compound  symmetry  case  functional  result  experiment
Zn2AuInO4  R3m, #160  -  DFT-r2SCAN  Young's modulus 106 GPa  -
CrGe4  P4/mmm, #123  -  DFT-r2SCAN  density 6.45 g/cm³; energy above competing phases 222 meV/atom; cohesive energy 3.58 eV/atom; states at Fermi level 0.38 per eV per atom  -
SbAsS3  P2_1/c, #14  -  DFT-HSE06  theoretical least direct gap 2.86 eV; theoretical band gap with spin-orbit coupling 2.70 eV  SbAsS3 (amorphous): optical gap 1.93 eV (film, 298 K, indirect allowed Tauc fit, as-prepared, optical transmission)
LaMoN3  R3c, #161  (02-21) surface  DFT-r2SCAN  surface energy 1.35 J/m2  -
SrGdCoMnO6  P1  -  r2SCAN+U  theoretical least direct gap 1.40 eV  -
PtWSe4  P312  -  rev-vdW-DF2  net magnetic moment 0.00 μB/atom  -
K3TlSc2S6  C2/m, #12  -  DFT-HSE06  formation energy -1.49 eV/atom  -
marcasite-type OsP2  Pnnm  -  r2SCAN+rVV10  formation energy -0.61 eV/atom  formation enthalpy -33 kcal/mol (298 K)